Computed values

Within ωB97X-D3(BJ), gaseous Nb(NEt2)3⁺ (doublet, rearranged, cation of: tris(diethylamido)niobium) is found to have a shortest Nb–N distance of 1.910 Å.

Within ωB97X-D3(BJ), gaseous Nb(NMe2)3 (name: tris(dimethylamido)niobium) is found to have a shortest Nb–N bond length (central atom to ligand) of 1.982 Å, a largest Nb–N separation between centre and ligand of 1.996 Å, a smallest N–Nb–N bond angle of 110 ° and a maximum bond angle θ(N-Nb-N) of 124 °.